{"formula": "V2Co3Pt3", "sg": "Pmmm", "xc": "r²SCAN", "magnetisation μ0M [T]": 0.088, "spin polarisation at the Fermi level [%]": -87}
{"formula": "FePd3Pt4", "sg": "I4/mmm", "xc": "r²SCAN", "shear modulus μ [GPa]": 83.2, "tensile modulus [GPa]": 222, "ν": 0.34, "density ρ [g cm⁻³]": 16.2, "bulk modulus −V(∂P/∂V) [GPa]": 224, "elastic anisotropy index Aᵁ": 0.48}